Relaxed structures from a DFT study of the reaction SiH(CH3)3* → Si(CH3)3* + H* on Ir(111) precovered with 7.8 CH3 per nm²

They can include metastable forms and reference structures, such as a clean host or a free molecule. Learned potentials proposed many of the starting structures, and made any amorphous part.

A slab (C8H24Ir96), relaxed in rev-vdW-DF2 with the first 64 atoms held:
128
Lattice="10.9144 0 0 -5.4572 9.4522 0 0 0 30" pbc="T T F"
Ir 1.364 0.788 6
Ir 4.093 0.788 6
Ir 6.822 0.788 6
Ir 9.55 0.788 6
Ir 0 3.151 6
Ir 2.729 3.151 6
Ir 5.457 3.151 6
Ir 8.186 3.151 6
Ir -1.364 5.514 6
Ir 1.364 5.514 6
Ir 4.093 5.514 6
Ir 6.822 5.514 6
Ir -2.729 7.877 6
Ir 0 7.877 6
Ir 2.729 7.877 6
Ir 5.457 7.877 6
Ir 0 0 8.228
Ir 2.729 0 8.228
Ir 5.457 0 8.228
Ir 8.186 0 8.228
Ir -1.364 2.363 8.228
Ir 1.364 2.363 8.228
Ir 4.093 2.363 8.228
Ir 6.822 2.363 8.228
Ir -2.729 4.726 8.228
Ir 0 4.726 8.228
Ir 2.729 4.726 8.228
Ir 5.457 4.726 8.228
Ir -4.093 7.089 8.228
Ir -1.364 7.089 8.228
Ir 1.364 7.089 8.228
Ir 4.093 7.089 8.228
Ir 0 1.575 10.456
Ir 2.729 1.575 10.456
Ir 5.457 1.575 10.456
Ir 8.186 1.575 10.456
Ir -1.364 3.938 10.456
Ir 1.364 3.938 10.456
Ir 4.093 3.938 10.456
Ir 6.822 3.938 10.456
Ir -2.729 6.301 10.456
Ir 0 6.301 10.456
Ir 2.729 6.301 10.456
Ir 5.457 6.301 10.456
Ir -4.093 8.665 10.456
Ir -1.364 8.665 10.456
Ir 1.364 8.665 10.456
Ir 4.093 8.665 10.456
Ir 1.364 0.788 12.684
Ir 4.093 0.788 12.684
Ir 6.822 0.788 12.684
Ir 9.55 0.788 12.684
Ir 0 3.151 12.684
Ir 2.729 3.151 12.684
Ir 5.457 3.151 12.684
Ir 8.186 3.151 12.684
Ir -1.364 5.514 12.684
Ir 1.364 5.514 12.684
Ir 4.093 5.514 12.684
Ir 6.822 5.514 12.684
Ir -2.729 7.877 12.684
Ir 0 7.877 12.684
Ir 2.729 7.877 12.684
Ir 5.457 7.877 12.684
Ir 2.754 0.01 14.907
Ir 10.899 0.014 14.905
Ir 4.102 2.33 14.919
Ir 6.83 2.316 14.944
Ir 1.372 2.373 14.926
Ir -2.708 4.697 14.892
Ir 0.001 4.709 14.919
Ir 2.721 4.717 14.896
Ir 5.462 4.701 14.876
Ir -4.085 7.092 14.853
Ir -1.348 7.098 14.887
Ir 1.37 7.115 14.894
Ir 4.09 7.111 14.889
Ir 5.469 0.001 14.969
Ir 8.189 0.005 14.972
Ir -1.359 2.353 14.973
Ir 6.818 3.946 17.048
Ir 4.117 3.954 17.031
Ir -2.756 6.293 17.019
Ir 0.011 6.306 17.017
Ir 2.762 6.306 17.021
Ir 5.478 6.256 17.031
Ir -4.08 8.6 16.992
Ir 0.009 1.607 17.102
Ir 2.686 1.56 17.135
Ir 5.412 1.604 17.204
Ir 8.195 1.58 17.206
Ir -1.375 3.991 17.191
Ir 1.412 4.007 17.19
Ir -1.393 8.61 17.201
Ir 1.375 8.62 17.201
Ir 4.156 8.615 17.194
C 1.598 1.318 18.948
H 0.458 1.535 19.004
C 1.821 4.369 19.247
C 8.281 1.663 19.316
C 5.2 1.979 19.289
C -1.417 4.465 19.263
C 1.321 8.164 19.27
C -1.737 8.317 19.28
C 4.609 8.306 19.256
H 1.693 0.322 19.391
H 2.792 3.942 19.544
H -0.815 5.356 19.493
H 1.853 5.44 19.492
H 0.855 7.188 19.467
H -2.779 8.032 19.492
H 5.688 8.256 19.462
H 4.152 1.93 19.606
H 1.983 2.081 19.636
H 5.595 2.971 19.551
H -2.447 4.653 19.598
H 4.176 7.356 19.6
H 7.799 0.777 19.734
H 9.322 1.699 19.656
H 7.766 2.561 19.671
H -1.102 7.517 19.671
H 2.331 8.143 19.683
H 5.778 1.221 19.827
H -1.005 3.613 19.817
H 1.016 3.908 19.835
H 0.72 8.924 19.778
H 4.184 9.142 19.826
H -1.507 9.255 19.801
